Calculated properties

- AgSbS16F6 (space group C2/c): LDA calculated smallest direct gap 2.125 eV
- Ti3Mo4 (space group I4/mmm), -0.8% biaxial strain in the (001) plane: HSE06 calculated E_gap 0.0 eV